Q: What does optB88-vdW//rev-vdW-DF2 give for dissociation of adsorbed SiCl4 into SiCl3* and Cl* on Si-terminated C54 TiSi2(111) (remark: not checked against measurements)?
A: The reaction energy with each species adsorbed separately is -0.65 eV.

Q: What does optB88-vdW//rev-vdW-DF2 give for the reaction AlH(Cp)* → AlH* + (Cp)* on Al-terminated θ-CuAl2(001) (remark: this method puts whole depositions too far uphill)?
A: The reaction energy with each species adsorbed separately is -0.14 eV.

Q: What does rev-vdW-DF2 give for *BH3 + *Cl → *BH2 + *HCl on Ru(0001) (remark: not checked against measurements)?
A: The reaction energy with each species adsorbed separately is 2.08 eV.

Q: What does RPBE//r²SCAN+rVV10 give for the reaction SiH2* → SiH* + H* (decomposition of an adsorbed fragment; the group's H moves to a surface Si atom that is two bonds from its site) bridging the two atoms of one dimer (Si and Si) on otherwise clean Si(001)-(2×1) with one C substituent in the nearest equivalent top site unbonded to the site (2.36 nm² cell) (remark: not checked against measurements; the path was followed in a higher electronic state)?
A: The reaction energy, E(products) − E(reactants) is 0.19 eV.

Q: What does RPBE//rev-vdW-DF2 give for the reaction SiCl2OC(CH3)(CHC(CH3)(O))* → SiClOC(CH3)(CHC(CH3)(O))* + Cl* on Ni/Si-terminated NiSi(010) (axes b < a < c) (remark: not checked against measurements)?
A: The reaction energy with each species adsorbed separately is -0.37 eV.

Q: What does r²SCAN+rVV10//rev-vdW-DF2 give for the surface reaction SiCl3CH2CHCH2_ads → CH2CHCH2_ads + SiCl3_ads at the Co/Si-terminated (110) surface of CoSi2 (remark: not checked against measurements)?
A: The reaction energy with each species adsorbed separately is -0.46 eV.

Task: estimate the PBE0-D3(BJ) on r²SCAN+rVV10 geometries result for the reaction Si-O + H2O → Si-OH + H-O of one molecule with one Si-O bond in amorphous SiO_x network with stoichiometry x = 1.75 (represented by Si40O70) (at one 1.62 Å bond picked as typical, with the attacked Si bonded to 4 O, and the leaving O to 2 Si at an angle of 125° to the bond) (remark: the same calculation in r2SCAN+rVV10 missed its lab check on reaction energies; the glass is a bond-switching model).
Answer: E(product) − E(empty glass) − E(free molecule) 0.66 eV

Task: estimate the optB88-vdW//r²SCAN+rVV10 result for the reaction Ru(tmm)(CO)3 → Ru(tmm)(CO)2* + CO* (Ru(tmm)(CO)3 = tricarbonyl(trimethylenemethane)ruthenium) at a full inhibitor layer of 1-hexyne (bound by BuCCH → C6H9* + ½ H2; 6.1 per nm²), less one molecule per cell, on Cu(111) (clean surface) (1.48 nm² cell) (remark: not checked against measurements; the inhibitors move aside, over an unknown barrier).
Answer: ΔE_rxn (separated reactants → adsorbed products) 0.31 eV

Task: estimate the r²SCAN+rVV10 result for the reaction [C2H2N3]* + Ru(tmm)(CO)3 → [C2H2N3]Ru(tmm)(CO)2* + CO (Ru(tmm)(CO)3 = tricarbonyl(trimethylenemethane)ruthenium) at a full inhibitor layer of 1,2,4-triazole (bound by triazole + OH* → C2H2N3* + H2O; 3.4 per nm²) on amorphous SiO2 with 4.1 OH per nm² (1.45 nm² cell) (remark: not checked against measurements; one patch of a glass that a learned potential made; the slab has a lower form).
Answer: ΔE_rxn (separated reactants → adsorbed products) 0.42 eV and reaction energy including product desorption, relative to the separated reactants 0.58 eV

Task: estimate the r²SCAN+rVV10//rev-vdW-DF2 result for the reaction CCHCO* → CHC* + CO* on Mo(110) (remark: not checked against measurements).
Answer: reaction energy with each species adsorbed separately -0.70 eV

Task: estimate the r²SCAN+rVV10//rev-vdW-DF2 result for CHNH* → CH* + NH* on Si-terminated TaSi2(10-12) (remark: not checked against measurements; the surface itself rearranges).
Answer: reaction energy with each species adsorbed separately -1.35 eV

Q: What does RPBE//rev-vdW-DF2 give for CH3(ads) → CH2(ads) + H(ads) on Ni-terminated δ-Ni2Si(100) (axes b < a < c) (remark: not checked against measurements)?
A: The reaction energy with each species adsorbed separately is 0.47 eV.

Q: What does optB88-vdW//rev-vdW-DF2 give for the elementary step AlHBr2* + * → AlBr2* + H* on Al3Ti(110) with Al termination (remark: this method puts whole depositions too far uphill)?
A: The reaction energy with each species adsorbed separately is 0.05 eV.

Task: estimate the RPBE//rev-vdW-DF2 result for CCHCH(C)O* → CCHCHC* + O* on Ir(211) (remark: not checked against measurements).
Answer: reaction energy with each species adsorbed separately -1.36 eV

Q: What does PBE0-D3(BJ) on r²SCAN+rVV10 geometries give for the reaction Ta-N + HF → Ta-F + H-N of one molecule with one Ta-N bond in Ta3N5 (amorphous) (lowest found in a search over such bonds) (remark: the same calculation in r2SCAN+rVV10 missed its lab check on reaction energies; a learned potential made the glass; the search is unsure in glasses with a metal; the attacked bond doesn't fully break)?
A: The E(product) − E(empty glass) − E(free molecule) is -1.86 eV.

Q: What does r²SCAN on r²SCAN+rVV10 geometries give for the reaction Zr-O + H2 → Zr-H + H-O of one molecule with one Zr-O bond in ZrO2 (amorphous) (at one 2.07 Å bond picked for a low transition state, with the attacked Zr bonded to 6 O, and the leaving O to 3 Zr at angles of 126° and 129° to the bond) (remark: the same calculation in r2SCAN+rVV10 missed its lab check on reaction energies; a learned potential made the glass; other bonds change too; the search is unsure in glasses with a metal; the attacked bond doesn't fully break)?
A: The E(product) − E(empty glass) − E(free molecule) is 0.70 eV.

Q: What does RPBE//rev-vdW-DF2 give for the elementary step SiH2Cl* + * → SiHCl* + H* on Mo3Si(110) with Si termination (remark: not checked against measurements)?
A: The reaction energy with each species adsorbed separately is 0.14 eV.

Q: What does r²SCAN+rVV10//rev-vdW-DF2 give for dissociation of adsorbed SiClF into adsorbed SiCl and an adsorbed F atom on Si-terminated PtSi(011) (axes b < a < c) (remark: not checked against measurements)?
A: The reaction energy with each species adsorbed separately is -0.50 eV.

Q: What does rev-vdW-DF2 on r²SCAN+rVV10 geometries give for the reaction Si-H + H2S → Si-SH + H2 of one molecule with one Si-H bond in hydrogenated amorphous silicon nitride (SiN:H) with 20% H (modelled as Si44N62H26) (at one 1.47 Å bond picked as typical, with the attacked Si bonded to 1 H and 3 N, and the leaving H to 1 Si) (remark: the same calculation in r2SCAN+rVV10 missed its lab check on reaction energies; the glass is a bond-switching model)?
A: The E(reacted glass) + E(gas-phase by-product) − E(pristine glass) − E(gas-phase reactant) is -0.06 eV.

Q: What does rev-vdW-DF2 give for the reaction CHNH2* → CNH2* + H* on Si-terminated ZrSi2(021) (axes c < a < b) (remark: not checked against measurements)?
A: The reaction energy with each species adsorbed separately is 0.27 eV.

Q: What does r²SCAN+rVV10//rev-vdW-DF2 give for the reaction AlH(dmap)* → AlH* + dmap* on Al/Ni-terminated NiAl(110) (dmap: 1-dimethylamino-2-propoxide) (remark: this method puts whole depositions too far uphill)?
A: The reaction energy with each species adsorbed separately is 0.93 eV.

Q: What does rev-vdW-DF2 on r²SCAN+rVV10 geometries give for the reaction Hf-O + NH3 → Hf-NH2 + H-O of one molecule with one Hf-O bond in HfO2 (amorphous) (at one 3.55 Å bond picked for a low transition state, with the attacked Hf bonded to 6 O, and the leaving O to 3 Hf at angles of 85°, 95° and 126° to the bond) (remark: the same calculation in r2SCAN+rVV10 missed its lab check on reaction energies; a learned potential made the glass; other bonds change too; the search is unsure in glasses with a metal; the attacked bond doesn't fully break; counted from a lower form of the glass)?
A: The E(product) − E(empty glass) − E(free molecule) is 0.48 eV.

Q: What does rev-vdW-DF2 give for the reaction CH3OH* → CH2OH* + H* on Rh(111) precovered with 7.0 Cl per nm² (1.01 nm² cell) (remark: not checked against measurements)?
A: The reaction energy with each species adsorbed separately is 0.47 eV.

Task: estimate the HSE06-D3(BJ)//r²SCAN+rVV10 result for the reaction SnH3* → SnH* + H2(g) (elimination from an adsorbed fragment; the group's H leaves with one of its own H atoms) at two bonded surface atoms (Si-SnH3 and Si-H) on otherwise H-terminated Si(110) (1.25 nm² cell) (remark: not checked against measurements; the surface rearranged as it relaxed).
Answer: energy of reaction to the separated products 0.55 eV, reaction energy to the adsorbed products, before desorption 0.42 eV and desorption energy of the gaseous product 0.13 eV

Q: What does r²SCAN+rVV10//rev-vdW-DF2 give for ScCl3* + AlH2* → AlH2Cl* + ScCl2* on Al3Sc(111) (Al/Sc termination) (remark: this method puts whole depositions too far uphill)?
A: The reaction energy with each species adsorbed separately is 0.95 eV.

Task: estimate the r²SCAN+rVV10//rev-vdW-DF2 result for the elementary step SiHF* + * → SiH* + F* on NbSi2(10-12) with Si termination (remark: not checked against measurements; the surface itself rearranges).
Answer: reaction energy with each species adsorbed separately -0.18 eV

Task: estimate the RPBE//r²SCAN+rVV10 result for the reaction N-AlMe(OiPr)* + NH2 → N-Al(OiPr)(CH2)* + NH3 (hydrogen abstraction by a radical; following N-H* + AlMe2(OiPr) → N-AlMe(OiPr)* + CH4; the grafted Al is bonded to one N and one NH2 of the surface) on AlN(10-10), with one NH2 on each top Al and one H on each top N (0.93 nm² cell) (remark: not checked against measurements).
Answer: energy of reaction ΔEr (reactants and products both separated) -0.50 eV, ΔE_rxn from separated reactants to products still adsorbed on the surface -0.48 eV and desorption energy of the gas-phase product -0.02 eV

Task: estimate the optB88-vdW//r²SCAN+rVV10 result for the reaction F* + aniline → NHPh* + HF on amorphous Si3N4 with F and NH surface densities of 4.3 and 4.3 nm⁻², respectively (1.16 nm² cell) (remark: not checked against measurements; its edge-sharing tetrahedra may be unusually reactive; one patch of a glass that a learned potential made; the slab has a lower form).
Answer: ΔE_rxn (separated reactants → adsorbed products) 0.39 eV, reaction energy including product desorption, relative to the separated reactants 0.65 eV and desorption energy of the gaseous by-product 0.26 eV

Q: What does r²SCAN+rVV10//rev-vdW-DF2 give for CCCC* → 2 C2* on Al-terminated RuAl(100) (remark: not checked against measurements)?
A: The reaction energy with each species adsorbed separately is -0.27 eV.

Q: What does rev-vdW-DF2 give for CH4(ad) → CH3(ad) + H(ad) on β-Mo2N(001) (Mo/N-terminated) (remark: not checked against measurements)?
A: The reaction energy with each species adsorbed separately is -0.08 eV.

Task: estimate the optB88-vdW//rev-vdW-DF2 result for the reaction SiOC(CH3)(CHC(CH3)(O))* → acac* + Si* on Co(0001) (acac: acetylacetonate) (remark: not checked against measurements).
Answer: reaction energy with each species adsorbed separately 0.11 eV

Q: What does RPBE//rev-vdW-DF2 give for CH2CHCHN(CH2)CH2* → CH2NCH2* + CH2CHCH* on Si-terminated NiSi2(111) (remark: not checked against measurements)?
A: The reaction energy with each species adsorbed separately is -0.05 eV.